{"formula": "Na2Pr4O2Cl9", "sg": "P2_1/m", "case": "(10-1) surface, outermost layer 2 Cl, subsurface Cl", "xc": "r²SCAN", "remark": "4f levels left out", "half the trace of the surface stress tensor (tensile positive) [N/m]": 0.2}
{"formula": "HfVP", "sg": "Pnma", "case": "(210) surface, outermost layer P, subsurface Hf", "xc": "r²SCAN", "half the trace of the surface stress tensor (tensile positive) [N/m]": 1.8}
{"formula": "LaNiSb2", "sg": "P4/nmm", "case": "(101) surface, outermost layer Sb, subsurface NiSb", "xc": "r²SCAN", "half the trace of the surface stress tensor (tensile positive) [N/m]": 1.3}
{"formula": "Sc5AsS4", "sg": "Immm", "case": "(011) surface, ending in half a plane of Sc over S, Sc, S, Sc and As", "xc": "r²SCAN", "half the trace of the surface stress tensor (tensile positive) [N/m]": 0.3}
{"formula": "ilmenite-type zinc metatitanate", "case": "(0001) surface, outermost layer Zn, subsurface 3 O", "xc": "r²SCAN", "half the trace of the surface stress tensor (tensile positive) [N/m]": -2.1}
{"formula": "La3Si2", "sg": "P4/mbm", "case": "(100) surface, outermost layer La, subsurface Si", "xc": "r²SCAN", "half the trace of the surface stress tensor (tensile positive) [N/m]": 0.3}
{"formula": "MnFeAl2", "sg": "Pmmm", "case": "(001) surface, ending in half a plane of Mn over Al", "xc": "r²SCAN", "half the trace of the surface stress tensor (tensile positive) [N/m]": 1.9}
{"formula": "BaNi2Ga", "sg": "R-3m", "case": "(10-14) surface, outermost layer Ni, subsurface BaGa", "xc": "r²SCAN", "half the trace of the surface stress tensor (tensile positive) [N/m]": 0.7}
{"formula": "Mn2Al9", "sg": "P21/c", "case": "(010) surface, ending in half a plane of Al over Al, MnAl, Al, Al, Al, MnAl, Al, 2 Al and Al", "xc": "r²SCAN", "half the trace of the surface stress tensor (tensile positive) [N/m]": 0.8}
{"formula": "VIrSi", "sg": "Pnma", "case": "(210) surface, outermost layer Si, subsurface V", "xc": "r²SCAN", "half the trace of the surface stress tensor (tensile positive) [N/m]": 2.4}
{"formula": "BaCuTeF", "sg": "P4/nmm", "case": "(100) surface, outermost layer BaCuTeF, subsurface BaCuTeF", "xc": "r²SCAN", "half the trace of the surface stress tensor (tensile positive) [N/m]": 0.5}
{"formula": "TmCuAs2", "sg": "P4/nmm", "case": "(102) surface, ending in CuAs over Tm", "xc": "r²SCAN", "half the trace of the surface stress tensor (tensile positive) [N/m]": 0.1}
{"formula": "WMo", "sg": "Fd-3m", "case": "(100) surface, outermost layer WMo, subsurface WMo", "xc": "r²SCAN", "half the trace of the surface stress tensor (tensile positive) [N/m]": 2.6}
{"formula": "BaVN2", "sg": "Cmce", "case": "(021) surface, outermost layer Ba, subsurface N", "xc": "r²SCAN", "half the trace of the surface stress tensor (tensile positive) [N/m]": -0.2}
{"formula": "titanium(III) sulfide", "sg": "R-3", "case": "(11-23) surface, outermost layer half a layer of Ti, subsurface 3 S", "xc": "r²SCAN", "half the trace of the surface stress tensor (tensile positive) [N/m]": 0.3}
{"formula": "MnP-type molybdenum monoarsenide", "sg": "Pnma", "case": "(100) surface, outermost layer As, subsurface Mo", "xc": "r²SCAN", "half the trace of the surface stress tensor (tensile positive) [N/m]": 2.0}